DFT results

Calculations on cubic Na₃SbSe₄ in No. 217 (ε_biax = -2.4% in the (001) plane) with PBE yield an energy difference ΔE with respect to the unstrained lattice of 3.639 meV atom⁻¹ and an average in-plane stress (σxx + σyy)/2 (tensile > 0) of -0.813 GPa.
With PET-OMat-S (machine-learned potential), we obtain for spinel FeIn₂S₄ (+2.4% axial strain in the [001] direction) an energy difference ΔE with respect to the unstrained lattice of 2.292 meV atom⁻¹ and a σ_uniaxial (tensile > 0) of 1.407 GPa.
With PET-OMat-S+D3(BJ) (machine-learned potential), we obtain for WMoS3Se in P3m1 (-3.6% uniaxial strain along [0001], other dimensions held) an energy difference ΔE with respect to the unstrained lattice of 5.195 meV atom⁻¹ and a σ_uniaxial (tensile > 0) of -2.804 GPa.
Calculations on CoPt₂Ni in No. 8 (-1.5% axial strain in the [100] direction) with EAM (force field) yield an energy difference ΔE with respect to the unstrained lattice of 1.734 meV atom⁻¹ and a σ_uniaxial (tensile > 0) of -2.915 GPa.
Calculations on TaVO5 in C2/m (-1% biaxial strain in the (001) plane) with PBE yield an energy difference ΔE with respect to the unstrained lattice of 1.797 meV atom⁻¹ and an average in-plane stress (σxx + σyy)/2 (tensile > 0) of -1.613 GPa.
Calculations on YIn₂N₃ in No. 15 (ε_biax = -3% in the (001) plane) with PET-MAD-S 1.6 (machine-learned potential) yield an energy difference ΔE with respect to the unstrained lattice of 27.88 meV atom⁻¹ and an average in-plane stress (σxx + σyy)/2 (tensile > 0) of -11.89 GPa.
Calculations on ZnSiO₃ in No. 44 (ε_biax = +1.2% in the (100) plane) with MACE-MPA-0 (machine-learned potential) yield an energy difference ΔE with respect to the unstrained lattice of 3.235 meV atom⁻¹ and an average in-plane stress (σxx + σyy)/2 (tensile > 0) of 4.560 GPa.
Calculations on Ba₂BiSbO₆ in No. 225 (ε_biax = -1.2% in the (001) plane) with PET-OMat-S+D3(BJ) (machine-learned potential) yield an energy difference ΔE with respect to the unstrained lattice of 4.222 meV atom⁻¹ and an average in-plane stress (σxx + σyy)/2 (tensile > 0) of -3.603 GPa.